Calculated properties

[LAK on r2SCAN geometries] P-substituted 3C-SiC (F-43m) at a doping level of 3.0×10²¹ atoms/cm³ (6.25% of C lattice positions), periodically doped with neutral impurities, r2SCAN cell parameters from before doping, excluding SOC (remark: not checked against measurements): number of free electrons per dopant = 1
[TASK on r2SCAN geometries] β-phase Ga2O3 (C2/m) doped on O sites to F/(F + O) = 1.67 at.% (9.5×10²⁰ F atoms/cm³), periodically repeated neutral dopants, site with 3 Ga neighbors (1 tetrahedrally coordinated), r2SCAN lattice constants of the pristine host, site symmetry m, no SOC (remark: not checked against measurements; another form is close in energy, and other methods may prefer it): number of free electrons per dopant = 1
[DFT (r2SCAN)] hexagonal SiC (4H, P6₃mc) with 1.3×10²¹ As atoms/cm³ occupying 2.78% of the Si positions, neutral dopants periodically arranged on quasi-cubic sites (4 C neighbors, symmetry 3m), undoped lattice constants from r2SCAN, SOC omitted (remark: not checked against measurements; another form is close in energy, and other methods may prefer it): number of free electrons per dopant = 1
[DFT (r2SCAN)] monoclinic β polymorph of Ga2O3 (C2/m) with Ga-site Ge doping (site fraction 8.33%, dopant density 3.2×10²¹/cm³), charge-neutral periodic doping, site bonded to 4 oxygen atoms, cell fixed to the undoped r2SCAN lattice, dopant site symmetry m, no spin-orbit interaction (remark: not checked against measurements; another form is close in energy, and other methods may prefer it): number of free electrons per dopant = 1
[TASK on r2SCAN geometries] InGaZnO4 (R3m) containing 3.1×10²¹ cm⁻³ of Ta_In defects (25% of In sites), crystalline, Ga and Zn in distinct layers, ordered neutral dopants, lattice constants fixed at pristine r2SCAN values, SOC neglected (remark: not checked against measurements; one dopant per cell can't show mixed charge states; dopant states pin the Fermi level, so the carrier count is an estimate): number of free electrons per dopant = 0.79
[DFT (r2SCAN)] β-Ga2O3 (C2/m) with Cl on 2.78% of the O sites (1.6×10²¹ cm⁻³), periodic array of neutral dopants, site beside 3 Ga (1 of them tetrahedral), at the undoped r2SCAN lattice, site symmetry m, no spin-orbit coupling (remark: not checked against measurements): number of free electrons per dopant = 1
[TASK on r2SCAN geometries] In2O3 in the Ia-3 structure with 3.12% substitution of In by Ta (9.5×10²⁰ cm⁻³), neutral impurity under periodic boundary conditions, site surrounded by 6 O, site-symmetry group 2, cell held at the undoped r2SCAN lattice, without spin-orbit coupling (remark: not checked against measurements; another form is close in energy, and other methods may prefer it): number of free electrons per dopant = 2
[LAK on r2SCAN geometries] SiGe (F-43m) with Bi replacing 3.12% of the Ge atoms (7.3×10²⁰ cm⁻³), ordered alloy, periodic dopants in charge state q = 0, undoped lattice parameters from r2SCAN, w/o SOC (remark: not checked against measurements): number of free electrons per dopant = 1
[TASK on r2SCAN geometries] heavily silicon-doped GaAs (F-43m, 1.4×10²¹ dopant atoms/cm³ on 6.25% of the gallium sites), periodically doped with neutral impurities, r2SCAN cell parameters from before doping, excluding SOC (remark: not checked against measurements): number of free electrons per dopant = 1
[TASK on r2SCAN geometries] InP (F-43m) with Si replacing 3.7% of the In atoms (7.3×10²⁰ cm⁻³), neutral dopants in a periodic supercell, lattice constants fixed at the undoped r2SCAN+rVV10 values, without SOC (remark: not checked against measurements): number of free electrons per dopant = 1
[LAK on r2SCAN geometries] GaN (hexagonal, P63mc) with 2.78% Si occupancy on the Ga site (1.2×10²¹ cm⁻³), periodically doped with neutral impurities, r2SCAN cell parameters from before doping, excluding SOC (remark: not checked against measurements): number of free electrons per dopant = 1
[HSE06 on r2SCAN geometries] ZnO (hexagonal, P63mc) with 6.25% La occupancy on the Zn site (2.6×10²¹ cm⁻³), periodically doped with neutral impurities, r2SCAN cell parameters from before doping, excluding SOC (remark: not checked against measurements): number of free electrons per dopant = 1, computed band gap of the undoped host = 2.514 eV